Cu (Fm-3m), freestanding 1.07 nm thick membrane with (100) surface orientation, made, 6-atomic-layer slab, ordered F adsorption on the top side at a coverage of 7.8 × 10¹⁴ atoms/cm²
functional: r²SCAN
F height above the topmost atom of the film: 1.40 Å
minimum distance between adsorbed F and its nearest Cu neighbor: 1.94 Å

AlRu (Pm-3m), freestanding 1.05 nm thick membrane with (110) surface orientation, made, 5-atomic-layer slab, ordered F adsorption on the top side at a coverage of 7.9 × 10¹⁴ atoms/cm²
functional: r²SCAN
remark: magnetic here, unlike the bulk, perhaps spuriously
F height above the topmost atom of the film: 1.26 Å
minimum distance between adsorbed F and its nearest Al neighbor: 1.96 Å

Rh (Fm-3m), freestanding 1.1 nm thick membrane with (111) surface orientation, made, 5-atomic-layer slab, ordered F adsorption on the top side at a coverage of 8 × 10¹⁴ atoms/cm²
functional: r²SCAN
F height above the topmost atom of the film: 1.60 Å
minimum distance between adsorbed F and its nearest Rh neighbor: 2.09 Å

TiSi₂ (Fddd), freestanding 1.07 nm thick membrane with (001) surface orientation, made, slab of 5 atomic planes plus an ordered array of 5.1 fluorine adatoms per nm² on the upper face, indexed with a shortest and c longest
functional: r²SCAN
F height above the topmost atom of the film: 1.80 Å
minimum distance between adsorbed F and its nearest Ti neighbor: 1.80 Å

AlCo (Pm-3m), freestanding 0.8 nm thick membrane with (110) surface orientation, made, 4-atomic-layer slab, ordered F adsorption on the top side at a coverage of 8.9 × 10¹⁴ atoms/cm²
functional: GGA-PBEsol
F height above the topmost atom of the film: 1.21 Å
minimum distance between adsorbed F and its nearest Al neighbor: 1.98 Å
minimum distance between adsorbed F and its nearest Co neighbor: 2.09 Å

AlNi (Pm-3m), freestanding 3.04 nm thick membrane with (110) surface orientation, made, 15-atomic-layer slab, ordered F adsorption on the top side at a coverage of 8.6 × 10¹⁴ atoms/cm²
functional: r²SCAN
F height above the topmost atom of the film: 1.25 Å
minimum distance between adsorbed F and its nearest Al neighbor: 1.90 Å

MoSi₂ (I4/mmm), freestanding 1.13 nm thick membrane with (110) surface orientation, made, 5-atomic-layer slab, ordered F adsorption on the top side at a coverage of 5.6 × 10¹⁴ atoms/cm²
functional: r²SCAN
F height above the topmost atom of the film: 1.66 Å
minimum distance between adsorbed F and its nearest Si neighbor: 1.66 Å

NbAs (I4₁md), freestanding 1.18 nm thick membrane with (001) surface orientation, made, 8-atomic-layer slab, asymmetric termination, ordered F adsorption on the Nb-terminated top side at a coverage of 8.3 × 10¹⁴ atoms/cm²
functional: r²SCAN
F height above the topmost atom of the film: 1.41 Å
minimum distance between adsorbed F and its nearest Nb neighbor: 2.24 Å